Computed values

PBE+D3(BJ)+SOC gives a 2D slab of SnSSe (#164) (2 layers) an IP of 5.9 eV. GGA-PBEsol gives the (010) surface of InGaAl2P4 (#8) (9.8 Å film) an IP of 5.5 eV. LDA predicts that a 2D slab of WSeTe (#160) (2 layers) (remark: doubtful) has an IP of 5.6 eV. rev-vdW-DF2 predicts that a sheet of Ni3Cl5Br (Cm) (2 layers) (remark: doubtful) has an IP of 6.5 eV. HSE predicts that the (11-20) surface of ScAgS2 (R3m) (7.4 Å film) has an IP of 6.3 eV. r²SCAN predicts that the (100) surface of GaAlTeO6 (#113) (9.1 Å film) has an IP of 8.1 eV. PBE+D3(BJ) gives the (11-20) surface of Si2CGe (#156) (3.5 Å film) an IP of 4.6 eV. WC predicts that a 2D slab of Cd2PbBr6 has an IP of 6.9 eV. r²SCAN+D3(BJ) gives the (010) surface of Ge3Si (Imm2) (6.5 Å film, hydrogen-capped) an IP of 4.6 eV. HSE06@PBE gives the (0001) surface of β-Si3N4 (7.3 Å film) an IP of 6.7 eV. HSE gives a (001) surface slab of ZrO2 (about 8 Å thick, with Se for the outermost O) an IP of 6.3 eV. GGA-PBEsol gives the (110) surface of thortveitite-type In2Ge2O7 (C2/m) (10.5 Å film) an IP of 7.4 eV.